{"compound": "Ca2 Pd1 Pt8 Sr1", "space_group": "C2/m", "system": "neutral point defect Pd_Pt (7-fold site), 36-atom simulation cell", "method": "optB88-vdW", "near-Fermi-level density of states (DOS, window half-width ≈ 0.4 eV) [states/eV per atom]": 0.615}
{"compound": "Nb2 Pt1 Si2", "space_group": "P4/mbm", "system": "point defect Co_Pt, sublattice concentration 1/6", "method": "optPBE-vdW", "near-Fermi-level density of states (DOS, window half-width ≈ 0.4 eV) [states/eV per atom]": 0.569}
{"compound": "Pd2Ni3", "space_group": "Pm", "method": "HSE06", "near-Fermi-level density of states (DOS, window half-width ≈ 0.4 eV) [states/eV per atom]": 0.324, "spin polarization ratio near the Fermi energy [%]": -33.09, "largest local magnetic moment (spin contribution) [μ_B]": 1.296}
{"compound": "Cr3 Ge2 Mo3", "space_group": "R32", "method": "MS0", "near-Fermi-level density of states (DOS, window half-width ≈ 0.4 eV) [states/eV per atom]": 0.634}
{"compound": "Ge3Si", "space_group": "R-3", "system": "As substituting for Si, 1 in 16", "method": "PBEsol", "near-Fermi-level density of states (DOS, window half-width ≈ 0.4 eV) [states/eV per atom]": 0.233}
{"compound": "Li3 Mg1 Pd18 W2", "space_group": "I4mm", "method": "TASK", "near-Fermi-level density of states (DOS, window half-width ≈ 0.4 eV) [states/eV per atom]": 0.703}
{"compound": "In5 N3 P2", "space_group": "R3m", "method": "PBEsol", "remark": "doubtful: it relaxed to a cell whose proportions differ from the given one's by over 8%", "near-Fermi-level density of states (DOS, window half-width ≈ 0.4 eV) [states/eV per atom]": 0.090}
{"compound": "Co1 V1", "space_group": "P6₃/mmc", "method": "r²SCAN", "near-Fermi-level density of states (DOS, window half-width ≈ 0.4 eV) [states/eV per atom]": 1.016, "spin polarization ratio near the Fermi energy [%]": -2.66, "largest local magnetic moment (spin contribution) [μ_B]": 0.885}
{"compound": "Sr2Au2Bi", "space_group": "P4/mbm", "method": "r²SCAN", "near-Fermi-level density of states (DOS, window half-width ≈ 0.4 eV) [states/eV per atom]": 0.495}
{"compound": "Cr1 Mg3 Pt12", "space_group": "P4/mmm", "system": "point defect Pd_Pt (site 3 of 5), sublattice concentration 1/24", "method": "r²SCAN", "near-Fermi-level density of states (DOS, window half-width ≈ 0.4 eV) [states/eV per atom]": 0.814, "spin polarization ratio near the Fermi energy [%]": 11.12, "total magnetization of the cell [μ_B]": 5.119, "largest local magnetic moment (spin contribution) [μ_B]": 3.098}
{"compound": "C2 N4 Nb5 W1", "space_group": "Imm2", "system": "point defect Ti_Nb (site 1 of 3), sublattice concentration 1/10", "method": "HSE06", "near-Fermi-level density of states (DOS, window half-width ≈ 0.4 eV) [states/eV per atom]": 0.309}
{"compound": "Ni8AgCu3Sn4", "space_group": "P4/mmm", "system": "Zn substituting for Sn (next to 4 Ag, 2 Cu and 8 Ni), 1 in 8", "method": "PBEsol", "near-Fermi-level density of states (DOS, window half-width ≈ 0.4 eV) [states/eV per atom]": 0.501}
{"compound": "damiaoite (PtIn₂)", "method": "BLYP", "near-Fermi-level density of states (DOS, window half-width ≈ 0.4 eV) [states/eV per atom]": 0.427}
{"compound": "Hf2 N7 Nb3 Zr2", "space_group": "C2/m", "method": "r²SCAN", "near-Fermi-level density of states (DOS, window half-width ≈ 0.4 eV) [states/eV per atom]": 0.349}
{"compound": "Ga7 Ni5 Sc1", "space_group": "Imm2", "method": "LDA", "remark": "doubtful: the average over energy may be far from the value at the Fermi level itself, and can even change the other way", "near-Fermi-level density of states (DOS, window half-width ≈ 0.4 eV) [states/eV per atom]": 0.511}
{"compound": "Al3 Cu2 Ni1 Zr3", "space_group": "P31m", "system": "point defect Fe_Cu, sublattice concentration 1/6", "method": "r²SCAN", "near-Fermi-level density of states (DOS, window half-width ≈ 0.4 eV) [states/eV per atom]": 0.577}